DFT results

Crystal; System; Functional; Remark; Result
pristine NiSi(010) in the Pnma setting with b as the smallest lattice parameter; "surface Si atom (bonded to H, 4 Ni and Si; 0.2 Å above the adsorbate-free surface's top heavy atom) beside reacted BuSH (split into C4H9S (on Si) and H (on Si)), at a coverage of 0.89/nm²"; RPBE ΔSCF on r2SCAN+rVV10 geometries; "its lab check passed, but had no case like this; the thin slab distorts; the surface is metastable, as it has a lower form; other products may be lower"; "core-level Si 2p3/2 binding energy (from the Fermi level, calibrated to one measured line) 99.24 eV; core-level Si 2p3/2 binding-energy shift (relative to the substrate's own line) -0.43 eV"
fluorinated wurtzite ZnO(10-10) slab, 11.9 F per nm²; "Si atom (in ClH2Si; bonded to 2 H and Cl, and to F of the surface) of reacted SiH2Cl2 (split into ClFH2Si (with F from the slab, with no bond to the surface) and Cl (on Zn)), at a coverage of 0.75/nm²"; PBEsol ΔSCF on r2SCAN+rVV10 geometries; "its lab check passed, but had no case like this; the surface is metastable, as it has a lower form; other products may be lower"; core-level Si 2p3/2 binding energy (from the vacuum level of the adsorbate-free surface, calibrated to one measured line) 108.65 eV
clean m-HfO2(-111); Si atom (bonded to 2 H and 2 N, and to O of the surface) of intact adsorbed SiH2(NHtBu)2, at a coverage of 0.76/nm²; r2SCAN ΔSCF on r2SCAN+rVV10 geometries; "its lab check passed, but had no case like this; at best metastable, as a reacted form is lower"; core-level Si 2p3/2 binding energy (from the vacuum level of the adsorbate-free surface, calibrated to one measured line) 106.81 eV
unpassivated Si(111) surface in the 2×2 adatom–rest-atom structure; "surface Si atom (bonded to 2 Si, and to O of the adsorbate; 0.3 Å above the adsorbate-free surface's top heavy atom) beside reacted MoO2Cl2 (split into ClMoO2 (on Si) and Cl (on Si)), at a coverage of 0.65/nm²"; PBEsol ΔSCF on r2SCAN+rVV10 geometries; "its lab check passed, but had no case like this; the real surface's full reconstruction is left out; other products may be lower; less sure, as electrons probably drifted into a level that the hole pulls down"; "core-level Si 2p3/2 binding energy (from the vacuum level of the adsorbate-free surface, calibrated to one measured line) 104.93 eV; core-level Si 2p3/2 binding-energy shift (relative to the substrate's own line) 0.70 eV"
Si0.5Ge0.5(100)-p(2×2) (clean, asymmetric-dimer model); "surface Si atom (bonded to Si and 2 Ge, and to Cl of the adsorbate; 0.4 Å below the adsorbate-free surface's top heavy atom) beside reacted TiCl4 (split into Cl3Ti (on Ge and Si) and Cl (on Si)), at a coverage of 0.82/nm²"; PBEsol ΔSCF on r2SCAN+rVV10 geometries; "its lab check passed, but had no case like this; one random arrangement of the alloy; other products may be lower"; "core-level Si 2p3/2 binding energy (from the vacuum level of the adsorbate-free surface, calibrated to one measured line) 104.78 eV; core-level Si 2p3/2 binding-energy shift (relative to the substrate's own line) 0.49 eV"
amorphous Si3N4 with NH2 and NH surface densities of 4.3 and 4.3 nm⁻², respectively; "Si atom (in a molecule with no bond to the surface; bonded to 2 N and 2 C) of intact adsorbed SiMe2(NMe2)2, at a coverage of 0.86/nm²"; PBEsol ΔSCF on r2SCAN+rVV10 geometries; "its lab check passed, but had no case like this; one small patch, and a learned potential made the glass; the surface is metastable, as it has a lower form"; "core-level Si 2p3/2 binding energy (from the vacuum level of the adsorbate-free surface, calibrated to one measured line) 105.29 eV; core-level Si 2p3/2 binding-energy shift (relative to the substrate's own line) 0.18 eV"
clean anatase TiO2(101); Si atom (bonded to 2 H and 2 I) of intact adsorbed SiH2I2, at a coverage of 0.86/nm²; PBEsol ΔSCF on r2SCAN+rVV10 geometries; "its lab check passed, but had no case like this; at best metastable, as a reacted form is lower"; core-level Si 2p3/2 binding energy (from the vacuum level of the adsorbate-free surface, calibrated to one measured line) 107.40 eV
hydroxyl-covered monoclinic ZrO2(-111) with a bridging OH density of 4.5 × 10¹⁴ cm⁻²; Si atom (bonded to H and 3 N) of intact adsorbed SiH(NMe2)3, at a coverage of 0.75/nm²; HSE06 ΔSCF on r2SCAN+rVV10 geometries; "its lab check passed, but had no case like this; a bond of the surface opens"; core-level Si 2p3/2 binding energy (from the vacuum level of the adsorbate-free surface, calibrated to one measured line) 106.51 eV